{"compound": "gas-phase dissociation GaCpMe2 → GaMe2 + Cp", "method": "r²SCAN-D4//ωB97X-D3(BJ)", "remark": "not checked against measurements", "bond dissociation energy at 0 K [eV]": 2.83}